At the DFT (LDA) level, a germanium-for-nitrogen substitution (site 1 of 4) in yttrium gallium nitride YGa<sub>3</sub>N<sub>4</sub> in P3m1, no. 156 (with 6.25% germanium) shows a net spin magnetization integrated over the cell of 1.001 Bohr magnetons and a largest local spin magnetic moment μ<sub>spin</sub> of 0.462 Bohr magnetons.

At the DFT-PBEsol level, a nanosheet of ordered Hf<sub>0.75</sub>Zr<sub>0.25</sub>SnTe<sub>4</sub> shows an electronic DOS in a window of about ±0.4 eV centered on the Fermi energy of 0.379 states/eV per atom.

According to DFT-PBE, ordered Al<sub>2</sub>Mg<sub>0.5</sub>Zn<sub>0.5</sub>O<sub>4</sub> in F-43m, no. 216 has a polycrystalline transverse sound velocity of 5.015 km s⁻¹ and an elastic Debye temperature θ<sub>D</sub> of 778.1 K.

According to r2SCAN+D3(BJ)-ATM+SOC, an iodine-for-sulfur substitution (next to 3 Sb) in SbNbS<sub>4</sub> in P-6m2, no. 187 (1/16 substitution) (remark: doubtful: it includes the strain energy of another functional's geometry) has a ΔE<sub>sub</sub> of -0.7 eV.

At the r2SCAN+D3(BJ) level, ordered Sn<sub>0.25</sub>Si<sub>0.5</sub>Ge<sub>0.25</sub>O<sub>2</sub> in P1, no. 1 shows a relative permittivity ε<sub>r</sub> (electronic contribution, averaged over directions) of 2.589 and an orientationally averaged refractive index in the long-wavelength limit of 1.609.

According to PBE+D3(BJ), ordered In<sub>0.5</sub>Ga<sub>0.5</sub>Se in P6<sub>3</sub>mc, no. 186 has an incompressibility of 29 GPa.

At the DFT-PBE level, a (010) slab of orthorhombic cadmium stannate (t<sub>film</sub> = 5.1 Å) shows an electron affinity (EA) of 4.7 eV.

At the PBE+D3(BJ) level, ZrPtS<sub>2</sub>Se<sub>2</sub> in Pm, no. 6 shows a lowest zone-center optical phonon frequency (negative if imaginary) of 93.20 cm-1.

At the DFT (r2SCAN) level, a (11-20) slab of ordered In<sub>0.5</sub>Al<sub>0.5</sub>P<sub>0.5</sub>Sb<sub>0.5</sub> in R3m, no. 160 (t<sub>film</sub> = 6.4 Å) shows an electron affinity (EA) of 4.6 eV.

At the DFT-PBEsol level, ordered In<sub>0.5</sub>Al<sub>0.5</sub>B<sub>2</sub>N<sub>3</sub> in Cm, no. 8 (remark: doubtful) shows a directional harmonic mean hole mass ⟨1/m<sub>h</sub>*⟩⁻¹ of 1.038 m₀.

According to DFT (r2SCAN), a (010) film of FeB (about 7 Å thick) has an electronic DOS in a window of about ±0.2 eV centered on the Fermi energy of 0.509 states/eV per atom, a spin polarisation of the electronic states near the Fermi level of -54.84 % and a largest local spin magnetic moment μ<sub>spin</sub> of 2.177 Bohr magnetons.

According to r2SCAN+D3(BJ), the neutral nitrogen vacancy in β-zirconium nitride iodide (simulation box of 24 atoms) (remark: doubtful) has a net spin magnetization integrated over the cell of 0.122 Bohr magnetons and a largest local spin magnetic moment μ<sub>spin</sub> of 0.014 Bohr magnetons.